| formula | case | theory | remark | result |
|---|---|---|---|---|
| the reaction Si3H8* → SiH3SiHSiH3* + H* on Si-terminated tetragonal WSi2(112) precovered with 8.0 Cl per nm² | 1.24 nm² cell | rev-vdW-DF2 | the layer has a lower arrangement that the search missed; the surface itself rearranges; counts from the reactant's rearranged layer; the top may be too high, as its layer is in a higher form than the reactant's; may include a further rebuilding of the surface | silicon-hydrogen distance in the activated complex (bond being broken) 2.04 angstrom; modulus of the imaginary harmonic frequency of the transition structure on a rigid slab 746 cm⁻¹; q_Bader(ads) at the TS -0.22 e; ZPVE correction to the forward barrier height -0.03 eV |
| zircon-type ZrSiO4 | vacant Zr site, net spin 0 μB at charge 0 and 1 μB at charge -1, in a metastable form at charge -1 | HISS | one charge is never the lowest (negative U); this method missed its lab check | (1-/0) acceptor level above the valence band 2.65 eV; (1-/0) acceptor level below the conduction band 4.76 eV |